We ran r²SCAN on orthorhombic BaCaSi(100) (Pnma) (thickness t = 12.7 Å) (remark: doubtful: the gap is so narrow that the bands may be crossed or inverted) and found that its computed bandgap is 0.03 eV. When Heusler Cu2GdIn(110) (thickness t = 4.6 Å) is calculated with r²SCAN, the WF is 3.21 eV.